{"formula": "2H-MoS2", "case": "fluorine-for-sulfur substitution complexed with a rhenium-for-molybdenum substitution (F_S–Re_Mo), 2H polytype, at the measured lattice, charge 0, atom: Re with 5 S at 2.31 to 2.37 Å and 1 F at 2.94 Å, part of the defect", "xc": "PBEsol ΔSCF on r2SCAN geometries", "remark": "such values missed their lab check, which had only other elements; the frozen core may make Re's shifts too large", "Re 4f binding energy minus that of rhenium substituting for molybdenum in charge state +1 [eV]": -1.42}
{"formula": "clean Ir(111)", "case": "ordered monolayer of the amine C18H39N (R-NH2 → RNH2*, R = octadecyl), 5.24 molecules per square nanometre, with 1 in the computational cell", "xc": "r2SCAN+rVV10 on rev-vdW-DF2 geometries", "remark": "not checked against measurements", "work function Φ of the uncoated substrate [eV]": 5.64}
{"formula": "Hf2Si2O5N2 (amorphous)", "case": "reaction Hf-O + HBr → Hf-Br + H-O of one molecule with one Hf-O bond, d(Hf–O) = 2.24 Å, bond selected for a low-lying product, attacked Hf 6-fold coordinated by O, leaving O bonded to 1 Si and 2 Hf, angles 98°, 142° to the bond", "xc": "r2SCAN+rVV10", "remark": "this method missed its lab check on reaction energies; a learned potential made the glass; other bonds change too; the search is unsure in glasses with a metal; the molecule splits at another bond first", "reaction free energy (25 °C, 1 bar of each gas) [eV]": -0.67, "reaction free energy (400 °C, 1 bar of each gas) [eV]": -0.04, "reaction free energy (900 °C, 1 bar of each gas) [eV]": 0.78}
{"formula": "unsupported (0001) nanosheet of 6 cation layers taken from the wurtzite polymorph of ZnO (P6_3mc)", "case": "2×2 periodicity, ion pairs adsorbed at 2 per 36 Å², OH⁻ on the positive side and H⁺ on the negative side", "xc": "r2SCAN+rVV10", "remark": "not checked against measurements", "mean M–(μ_4-O) bond distance on the face with positive bound charge [Å]": 1.98, "mean Bader partial charge on oxygen atoms bridging 4 cations at the face toward which the polarization points [e]": -1.26, "avg. OH–cation bond length (CN 3, positive polar face) [Å]": 2.17, "average Bader charge of OH coordinated to 3 cations on the positively polarized surface [e]": -0.69}
{"formula": "MnCl2(10-14)", "case": "reaction Mn(HCOO)2* → Mn vacancy + Mn(HCOO)2(g) at a top Mn atom (originally bonded to 5 Cl), 1.58 nm² cell", "xc": "RPBE//r2SCAN+rVV10", "remark": "not checked against measurements", "energy cost of releasing the etch product from the surface into the gas phase [eV]": 0.79}
{"formula": "C2H4 on fluorinated anatase TiO2(101) (5.2 terminal and 5.2 bridging F per nm²)", "case": "intact molecule, surface coverage 0.86 nm^-2", "xc": "r2SCAN+rVV10", "surface deformation energy [eV]": 0.01, "distortion energy of the adsorbate, E_dist,ads [eV]": 0.00, "interaction energy of the deformed adsorbate and surface [eV]": -0.24, "nonlocal dispersion component of E_ads [eV]": -0.14, "ZPE change on adsorption [eV]": 0.03, "highest harmonic vibrational frequency of the adsorbate [cm-1]": 3223}
{"formula": "a-Ga2O3", "case": "O atom (bonded to 3 Ga; 2.26 Å from the defect) at interstitial H (charge +1; as a hydroxyl; nearest metals Ga at 2.4 Å, Ga at 2.4 Å, Ga at 2.5 Å, Ga at 2.5 Å and Ga at 2.6 Å)", "xc": "LAK on r2SCAN geometries", "remark": "such values missed their lab check; a learned potential made the glass", "nuclear quadrupole coupling constant C_Q of ¹⁷O [MHz]": 4.80}
{"formula": "short-circuited W(110)/HfO2(001)/W(110) capacitor with a polar Pca2_1 film", "case": "8 cation planes thick, bcc W strained to fit the film, abrupt single-domain model, polarization counted from cubic fluorite, with 1/2 N added for each outermost cation at its top interface, polarized away from the top interface", "xc": "TASK on r2SCAN+rVV10 geometries", "remark": "not checked against measurements", "top-contact Schottky barrier for electrons minus that of the stoichiometric contact [eV]": 0.12}
{"formula": "interstitial Cu atom in the vicinity of the SiO2/Si3N4 interface", "case": "0.5 Å into the amorphous SiO2 from interface 2, bonded to 2 N + 2 O at charge +2, bonded to 1 N + 1 O + 2 Si at charge -1, Fermi level at the VBM of amorphous Si3N4, against fcc Cu", "xc": "DFT (r2SCAN)", "remark": "one site in one model; not checked against measurements", "formation energy of the +2 charge state [eV]": 1.23, "formation energy of the 0 charge state [eV]": 3.20}
{"formula": "gaseous GeCl2(PMe3)", "case": "name: dichloro(trimethylphosphine)germanium", "xc": "binary-encounter-Bethe (BEB) theory on G0W0 levels//ωB97X-D3(BJ)", "remark": "not checked against measurements", "total EI cross section (70 eV) [Å²]": 24.6, "total EI cross section (100 eV) [Å²]": 23.2, "total EI cross section (200 eV) [Å²]": 17.5, "total EI cross section (500 eV) [Å²]": 9.91, "total EI cross section (1000 eV) [Å²]": 5.91}
{"formula": "bare CoSi2(111), ending in a Si-Co-Si trilayer", "case": "ordered monolayer of the carboxylic acid C5H10O2 (R-COOH → RCOO* + ½ H2, R = butyl), 4.1 molecules per square nanometre, with 2 in the computational cell", "xc": "r2SCAN+rVV10 on rev-vdW-DF2 geometries", "remark": "not checked against measurements", "reaction energy per molecule relative to the uncoated surface and gas-phase molecules (negative = favorable) [eV]": -1.76, "work function Φ of the uncoated substrate [eV]": 5.34}
{"formula": "normal Si-O bond close to the Si(001)/SiO2 interface", "case": "0.7 Å into the amorphous SiO2 from interface 1, total charge 0, reaction: Si-O + NH3 → Si-NH2 + H-O", "xc": "r2SCAN+rVV10", "remark": "one path at one site in one model; the bonds that change differ from those named; more than one step, with one saddle converged; not checked against measurements", "apparent activation energy relative to the separated neutral site and gas-phase NH3 [eV]": 1.67}
{"formula": "clean Ni(111)", "case": "reaction AlMe3 → AlMe2* + Me* (dissociative adsorption), surface cell area 0.83 nm²", "xc": "r2SCAN+rVV10", "transition-state interatomic distance of the Al–C bond broken in the reaction [Å]": 2.26, "lower bound on the TS imaginary frequency [cm-1]": 56}
{"formula": "OH⁻ attack on the Si-O bond of the SiF3-OAl(OH)3⁻ cluster, a model of Al silicate, in water", "case": "associative pathway, 3 additional explicit waters, etchant concentration 1 mol/L", "xc": "LC-ωPBE-D3(BJ)/SMD//B3LYP-D4", "remark": "this method missed its lab check; the change with temperature is unreliable; continuum solvation is poor at so high a charge; the metal has fewer neighbors than in many solids, so may react far more easily than its film; the metal may hold too few waters; forms with a further bridge, which can be much lower, were left out", "log10 of the reaction rate per bond in 1/s from the Eyring equation at 80 °C with 1 M etchant": 2.3}
{"formula": "Co(CO)3(NO)(ads) on bare monoclinic-phase ZrO2(-111)", "case": "intact molecule, surface coverage 0.75 nm^-2", "xc": "ωB97M-V//r2SCAN+rVV10", "remark": "not checked against measurements", "electronic adsorption energy ΔE_ads, exothermic negative [eV]": -1.43}
{"formula": "In-Ga-Zn oxide (amorphous, 4:2:3 metal atomic ratio)", "case": "hydroxyl's O at interstitial H (charge -1; with two electrons trapped on metals)", "xc": "LAK ΔSCF on r2SCAN geometries", "remark": "a learned potential made the glass; without the cell's charged background, about 0.2 eV higher per unit of positive charge; most sites may ionize in a larger cell; some sites include a lasting rearrangement of the glass; most sites are probably less stable than at charge +1", "average O 1s binding energy shift of 24 sites with respect to the O average in the defect-free film [eV]": 1.25, "E_b(O 1s, lowest of 24 sites) − E_b(O 1s, defect-free film mean) [eV]": 0.62, "O 1s core-level binding energy shift relative to the O average in the defect-free film (maximum over 24 sites) [eV]": 2.20, "mean core-level binding-energy shift ΔE_B of O 1s (6 sites bonded to 2 In and 1 Zn, zero at the O average of the defect-free film) [eV]": 1.29}